Simulation summary

We ran HSE06 on r2SCAN geometries on an O atom (bonded to 1 In and 3 Zn; 1.83 Å from the defect) at interstitial H (charge -1; as a hydroxyl; nearest metals Zn at 2.3 Å, Zn at 2.4 Å, Zn at 2.4 Å, Zn at 2.5 Å and In at 2.8 Å) in amorphous ternary oxide containing indium and zinc in a mole ratio of 1 to 5 (remark: such values missed their lab check; a learned potential made the glass; it may ionize in a larger cell; metals trap two of the electrons, and in HSE06 such forms are almost never as stable as charge +1) and found that its quadrupole coupling C_Q of ¹⁷O is 1.86 MHz.